{"formula": "GaBi2(110)", "sg": "I4/mmm", "case": "13.2 Å film", "xc": "GGA-PBEsol", "work function [eV]": 4.03}
{"formula": "ZrCo2P2", "sg": "Fmmm", "xc": "optPBE-vdW", "density of states within about 0.4 eV of the Fermi level [states/eV per atom]": 0.557, "spin polarisation near the Fermi level [%]": -8.66, "largest spin moment on one atom [μB]": 0.510}